When NbSe2H (R3m) is calculated with optB88-vdW, the calculated energy gap is 1.39 eV.
When Cs3RbGe2Cl6Br2 (Amm2) is calculated with GAM (remark: doubtful: the cell and its end members may not have kept one structure), the excess enthalpy over a mechanical mixture of I4mm Cs2GeCl3Br and I4mm Rb2GeCl3Br is -1.277 meV per atom.
We ran vdW-DF-cx on the neutral point defect Zr_i in Hf2ZrRh (P4/mmm) (32-atom cell) and found that its average DOS within approximately ±0.4 eV of the Fermi level is 0.954 states/eV per atom.
We ran r2SCAN on WO3 (P4/nmm) and found that its calculated largest eigenvalue gap in the neighborhood of the Fermi level is 0.913 eV and its calculated E_LUMO − E_HOMO is 0.913 eV. Experiment gives WO3 (P21/c) a band gap of 2.6 eV (bulk).
We ran r2SCAN on a neutral Ar interstitial in Nb4AlGeC2 (P-6m2) (32-atom cell) and found that its average DOS within approximately ±0.4 eV of the Fermi level is 0.423 states/eV per atom.
When the point defect Sb_Ge (3-fold site) in Hf2Ge3SiN8 (Cm) (1 in 6) is calculated with SevenNet-0+D3(BJ) (machine-learned potential), the substitution energy is 1.10 eV.
When S substituting for As in Al2PAs (P-6m2) (1 in 9) is calculated with rev-vdW-DF2 (remark: doubtful: it includes the strain energy of another functional's geometry), the substitution energy is -1.60 eV.
When the (100) surface plane of MgZrAg (P4/nmm) (11.5 Å film) is calculated with MACE-MPA-0 (machine-learned potential), the surface energy σ is 1.21 J m-2.
When the (110) surface plane of MgCuP (F-43m) (4.1 Å film) is calculated with LDA, the CBM depth below vacuum is 3.44 eV.
When AgRh3NiPt4 (Fmm2) is calculated with r2SCAN, the magnetic moment is 0.61 μB per atom.
We ran SevenNet-l3i5 (machine-learned potential) on the (010) surface of Hf3Pt2PdZnIn2 (Amm2) (19.3 Å film) and found that its surface energy σ is 1.05 J m-2.
We ran r²SCAN+D3(BJ)-ATM on the (10-11) surface plane of CaIr2O6 (P-31m) (9.9 Å film) (remark: doubtful) and found that its ionization potential is 5.43 eV.